DFT results

Within DFT (PBEsol), the (110) Sc₄PdAg₃ surface (space group P4/mmm) (11.8 Å thick layer) is found to have a work function of 3.60 eV.

A (001)-oriented film of MoNiB₂ (approximately 13 Å thick, indexed in the ordered unit cell, with Pt on the outermost Ni sites) was studied in rev-vdW-DF2, where its work function equals 5.35 eV.

the (100) TaWMo surface (space group I4mm) (12.7 Å thick layer) was studied in MS-PBEl, where its work function equals 4.08 eV.

The (11-20) surface of Y3AsS2 (space group P-3m1) (7.9 Å film) was studied in r2SCAN meta-GGA, where its work function equals 2.98 eV.

The (101) surface of WCo5Al4 (space group P4/mmm) (10.9 Å film) was studied in DFT (PBEsol), where its work function equals 4.09 eV.

the (100) ordered PdGe₀.₅Si₀.₅ surface (space group P2₁) (4.9 Å thick layer) was studied in BLYP (remark: doubtful), where its work function equals 4.05 eV.

the (001) Ru₅AuGa₆ surface (space group Immm) (12.7 Å thick layer) was studied in HSE06 hybrid DFT (remark: doubtful), where its work function equals 4.73 eV.

the (100) ordered PdTe₀.₅SeS₀.₅ surface (space group P2₁) (18.3 Å thick layer) was studied in r2SCAN meta-GGA, where its work function equals 4.46 eV.

Within r²SCAN+SOC, the (100) LaPt₂Ge surface (space group Pnma) (7.6 Å thick layer) is found to have a work function of 4.58 eV.

Within r²SCAN+SOC, the (11-20) surface of Sc4GaGeC2 (space group P-6m2) (4.9 Å film) (remark: doubtful) is found to have a work function of 3.18 eV.

The (100) surface of Sc3Se2S (space group Immm) (9.4 Å film) was studied in HSE06 hybrid DFT, where its work function equals 2.94 eV.

Within HISS, the (001) Nb₆Mn₅Ru surface (space group Immm) (19.4 Å thick layer) is found to have a work function of 4.57 eV.